First-principles data

PbTi2SnO6 in P4/mmm, No. 123 (pressurized to 4.5 GPa) was studied in PBE+U (remark: doubtful), where its conduction-band effective mass equals 0.70 m_e. Within r2SCAN+D3(BJ), rhombohedral perovskite cesium germanium bromide (under +1.5% shear between [0001] and [11-20]) is found to have a conduction-band effective mass of 0.14 m_e. ScInN2 in P4/mmm, No. 123 was studied in PBEsol, where its conduction-band effective mass equals 0.12 m_e. Within r2SCAN, Sn3SiO8 in C2/m is found to have a conduction-band effective mass of 0.25 m_e. Experiment gives unstrained ZnSe (phase not stated) an electron mass of 0.17 m_e (300 K, zincblende and wurtzite not distinguished). Within LDA, wurtzite ZnSe in P63mc (-0.75% biaxial strain in the (0001) plane) is found to have a conduction-band effective mass of 0.09 m_e. Sn2ZrS6 in P-3m1, No. 164 (in the unit cell of Sn2PtS6) was studied in GLLB-SC, where its conduction-band effective mass equals 0.62 m_e. Within PW91, CdZn4S5 in R3m, No. 160 is found to have a conduction-band effective mass of 0.16 m_e. Ruddlesden–Popper Li2SrNb2O7 in Cmcm, No. 63 (-0.5% uniaxial deformation along [010]) was studied in PBEsol, where its conduction-band effective mass equals 0.45 m_e. Within PBE, SiGeC14 in Imm2, No. 44 is found to have a conduction-band effective mass of 0.63 m_e. Within LDA, demicheleite-(Br) (bismuth sulfobromide) (uniaxial strain ∥ [010]: +2.25%, transverse dimensions constant) is found to have a conduction-band effective mass of 0.37 m_e. KNaH2Te2 in Pm, No. 6 was studied in PBE, where its conduction-band effective mass equals 0.31 m_e. Within PBEsol, silver iodate (AgIO3) in P63, No. 173 is found to have a conduction-band effective mass of 0.91 m_e.